Calculated properties

Task: estimate the RPBE//rev-vdW-DF2 result for the dissociation of adsorbed Ta(CH₃)₃Cl₂ into adsorbed Ta(CH₂)(CH₃)₂Cl₂ and H on the I-covered, Si-terminated TaSi₂(101̄2) surface (6.5 I nm⁻²) (in-plane cell area 1.53 nm²) (remark: the surface itself rearranges; the layer rearranges into a higher form than its reference, and a lower one may exist; the search may have missed a lower arrangement of the layer; it binds differently on the clean surface).
Answer: ΔE_TS relative to the clean surface (gas-phase reference for both) 2.52 eV

Task: estimate the PBEsol ΔSCF on r2SCAN+rVV10 geometries result for a Si atom (in C8H19N2Si; bonded to H and 2 N, and to N of the surface) of reacted SiH2(NHtBu)2 (split into C8H19N2Si (on N and Si), H (on Si) and 2 × H (on N)) on bare β-Si3N4(0001) (coverage 0.67 per nm²) (remark: its lab check passed, but had no case like this; the surface is metastable, as it has a lower form; other products may be lower).
Answer: Si 2p3/2 BE (vs. E_vac of the adsorbate-free surface, one-point calibration to experiment) 107.04 eV and Si 2p3/2 core-level shift with respect to the substrate line 0.31 eV

Q: What does r2SCAN ΔSCF on r2SCAN+rVV10 geometries give for an S atom (in C2H5S; bonded to C, and to Si of the surface) of reacted EtSH (split into C2H5S (on Si) and H (on Si)) on clean Si(111) 2×2, adatom/rest-atom reconstructed (surface coverage 0.65 nm⁻²) (remark: not checked against measurements; the real surface's full reconstruction is left out; other products may be lower)?
A: The S 2p3/2 BE shift from S bonded to H and C in ethyl mercaptan vapor is -2.41 eV, the initial-state part of the S 2p3/2 shift (relative to S bonded to H and C in gaseous EtSH) is 0.27 eV and the final-state (screening) part of the S 2p3/2 shift (relative to S bonded to H and C in gaseous EtSH) is -2.68 eV.

Q: What does HISS + one-dimensional multiphonon theory with HSE06 coupling give for an Ag-on-Zn substitution complexed with a Zn monovacancy (Ag_{Zn}–V_{Zn}) in B4 zinc monoxide (net magnetization 2 μB (q = +1), 1 μB (q = 0)) (remark: the spin is unsure; a lower electronic state was found; near or past the s-wave limit, so it only shows fast capture; such values missed their lab check badly, and real capture can be far faster)?
A: The hole trapping cross-section at room temperature, direct multiphonon mechanism, trap charge 0 before capture is 2.5e-14 cm².

Q: What does rev-vdW-DF2 give for SiH₂Cl adsorbed on a silicon-terminated NiSi₂(111) slab precovered with 9.5 chlorine atoms per nm² (in-plane cell area 1.15 nm²) (remark: this method missed its lab check on clean surfaces; the surface itself rearranges; the layer rearranges into a higher form than its reference, and a lower one may exist)?
A: The formation energy taking SiH₄(g), HCl(g) and H₂(g) as reference states is -0.24 eV and the adsorption energy relative to that on the clean surface (positive = destabilized) is 1.28 eV.

Q: What does PBE0-D3(BJ)//ωB97X-D3(BJ) give for the gas-phase dissociative ionization e⁻ + Hf(NMe2)(OH) → Hf(OH) + NMe2⁺ (rearranged) + 2 e⁻ (remark: not checked against measurements)?
A: The 0 K thermochemical threshold energy is 9.69 eV.

Task: estimate the HSE06 on r2SCAN geometries result for the 18 Zn atoms in amorphous multicomponent oxide with In, Ga and Zn cations in a mole ratio of 1:2:1 (sample 7, generated by quenching, no defect introduced) (remark: such values missed their lab check; a learned potential made the glass).
Answer: mean absolute ⁶⁷Zn quadrupolar coupling constant C_Q over all sites 22.3 MHz and ⟨abs(C_Q)⟩ of ⁶⁷Zn over the 15 sites with 4 Zn–O bonds each 22.4 MHz

Task: estimate the HSE06 on r2SCAN geometries result for an O atom (bonded to 3 Ga; 2.46 Å from the defect) at interstitial H (charge -1; as a hydroxyl; nearest metals Ga at 2.3 Å, Ga at 2.4 Å, Ga at 2.6 Å, Ga at 3.0 Å and In at 3.3 Å) in a-InGaO (In:Ga = 1:2) (remark: such values missed their lab check; a learned potential made the glass; metals trap two of the electrons, and in HSE06 such forms are almost never as stable as charge +1).
Answer: ¹⁷O quadrupole coupling constant (C_Q) 6.91 MHz

Task: estimate the hybrid DFT (HSE06) result for a Ge-on-Al substitution complexed with a Mg-on-Al substitution (Ge_{Al}–Mg_{Al}) in wurtzite aluminium nitride (ground-state structure at each charge state q) (remark: the pair may not be bound; not checked against measurements).
Answer: relaxation volume at charge -2, Fermi level at the top of the valence band 14.5 Å^3, relaxation volume (charge state -2, electron reservoir at the CBM) 0.5 Å^3, slope of defect formation energy vs. (001) biaxial tensile strain, charge state -2, Fermi level at VBM -377 meV/%, rate of change of the formation energy with uniaxial-stress tensile strain along [100], q = -2, Fermi energy at the valence band edge, lowest value over orientations -139 meV/% and max. dE_f/dε over orientations (uniaxial stress ∥ [100], tensile ε > 0, q = -2, E_F = E_VBM) -130 meV/%

Task: estimate the rev-vdW-DF2 result for an antiparallel bilayer of MoSi2N4 sliding from AbBcBbA BaAcAaB to AbBcBbA CbBaBbC stacking (registry given bottom first, anions in caps) (remark: not checked against measurements; this method probably binds layers somewhat too strongly).
Answer: interlayer binding energy (in AbBcBbA BaAcAaB stacking) 25.32 meV/Å², sliding barrier (out of AbBcBbA BaAcAaB stacking) 38.53 meV per unit cell, sliding barrier per area (out of AbBcBbA BaAcAaB stacking) 5.277 meV/Å² and sliding barrier (out of AbBcBbA CbBaBbC stacking) 0.55 meV per unit cell

Q: What does r2SCAN+rVV10 give for a short-circuited TiN(111)/Hf₀.₅Zr₀.₅O₂(001)/TiN(111) capacitor with a polar Pca2_1 film and Ti-terminated electrodes (8 cation planes (ordered alloy), rock-salt TiN under strain to fit the film, abrupt single-domain interfaces, polarization taken relative to cubic fluorite, Pt for the metal of the electrode's first plane at the top interface, polarized toward the top interface) (remark: not checked against measurements; an electrode reconstructed)?
A: The P_⊥ (E = 0, mid-film structure, vs. cubic fluorite) is 69.0 μC/cm2, the electric displacement field at the center of the film is 73.5 μC/cm2 and the through-thickness strain in the middle of the film relative to bulk strained to the same in-plane lattice is -0.6 %.

Q: What does DFT (r2SCAN) give for antipolar orthorhombic (Pbca) HfO2 with In on 6.25% of the cation sites and compensating vacancies on 1.56% of the O sites (clamped to the polar phase's (001) plane at -2% biaxial strain, in its own lowest orientation, one quasi-random Hf30In2O63 cell) (remark: not checked against measurements)?
A: The shortest pseudocubic lattice parameter is 4.939 angstrom, the intermediate-length cell edge in the pseudocubic setting is 5.143 angstrom and the longest pseudocubic axis is 5.246 angstrom.

Task: estimate the harmonic transition-state theory on optB88-vdW//rev-vdW-DF2 result for the reaction Rh(EtCp)(cod)* → Rh(cod)* + (EtCp)* on Rh(111) precovered with 10.2 H per nm² (1.57 nm² cell, cod: 1,5-cyclooctadiene) (remark: the same calculation in rev-vdW-DF2 missed its lab check on clean surfaces' barriers; the path may rise further; any barrier to entering the layer is left out; only an estimate, as no saddle converged; may be too fast, as any rise to the separated fragments isn't counted).
Answer: log10(reaction probability per collision from the gas) at 300 °C, site blocking by the layer ignored 0.0

Task: estimate the rev-vdW-DF2 result for an ordered monolayer of the carboxylic acid C7H6O2 (R-COOH → RCOO* + H*, R = phenyl, H* on a surface anion) on bare tetragonal SrTiO3(001), TiO2-ended (areal density 3.3 nm⁻², 1-molecule supercell) (remark: this kind of calculation missed its lab check; such tilts were far too large).
Answer: tilt angle of the tails relative to the surface normal 39 deg

Task: estimate the DFT (r2SCAN) result for Ta at the Σ7 twist grain boundary on the (111) plane of fcc Cu (A = 1.16 nm² per solute) (remark: only its sign was checked against measurements).
Answer: Rice-Wang embrittlement energy per solute atom, signed negative for embrittlers and positive for cohesion enhancers, solute at its lowest-energy site on either fracture surface 0.08 eV and areal change in separation energy caused by the solute, for the most favorable site on either fracture surface 0.01 J/m2

Q: What does LAK on r2SCAN geometries give for an In atom (neighbours O at 2.08, 2.21, 2.25, 2.26 and 2.53 Å; nearest metal Zn at 2.81 Å; 1.16 Å from the defect) with the most spin in its sphere at an O vacancy with one H 2.8 Å away (charge 0; as H on metal; the missing O was bonded to 2 In, 1 Ga and 1 Zn; the metals nearest to the vacant site are In at 1.2 Å, Zn at 1.9 Å, Ga at 2.5 Å, In at 3.2 Å and Zn at 3.4 Å) in amorphous In-Ga-Zn oxide (In:Ga:Zn = 1:3:6) (remark: not checked against measurements; a learned potential made the glass; it may ionize in a larger cell; the isotropic part lacks core polarization; this form is never the stable one in HSE06)?
A: The a_iso(¹¹⁵In) is 4256 MHz, the smallest-magnitude eigenvalue of the In-115 hyperfine matrix is 4181 MHz, the ¹¹⁵In hyperfine coupling tensor principal component (intermediate in magnitude) is 4183 MHz and the ¹¹⁵In A-tensor principal value (largest by absolute value) is 4404 MHz.